Calculated properties

| Formula | Space group | System | Theory | Remark | Result |
|---|---|---|---|---|---|
| Ba₃HfSn₂S₉ | Cmmm | - | revTPSS | doubtful | density of states within about 0.4 eV of the Fermi energy 0.211 states/eV per atom |
| SbB₅P₆ | P-62m | at p = 2 GPa | r2SCAN+D3(BJ) | - | density of states within about 0.4 eV of the Fermi energy 0.265 states/eV per atom |
| FePtNi₆ | Cmcm | - | r²SCAN | - | density of states within about 0.4 eV of the Fermi energy 0.871 states/eV per atom; electron spin polarization in an energy window around EF -64.55 %; max. atomic spin moment ms 3.168 Bohr magnetons |
| W₃TaS₅Se₃ | P3m1 | - | r²SCAN | - | density of states within about 0.4 eV of the Fermi energy 0.209 states/eV per atom |
| Ga₅AlN₅P | P3m1 | - | GGA-PBEsol | - | density of states within about 0.4 eV of the Fermi energy 0.050 states/eV per atom |
| molybdenum antimonide (Mo₃Sb₇) | Im-3m | at p = 4 GPa | PW91 | doubtful | density of states within about 0.4 eV of the Fermi energy 0.719 states/eV per atom |
| Pb3HfNb2O9 | Cmmm | +2% biaxial strain in the (100) plane | GGA-PBE | - | density of states within about 0.4 eV of the Fermi energy 0.309 states/eV per atom |
| CrZrN₂Cl | F222 | keeping the VZrN₂Cl lattice | GGA-PBEsol | doubtful | density of states within about 0.4 eV of the Fermi energy 0.527 states/eV per atom |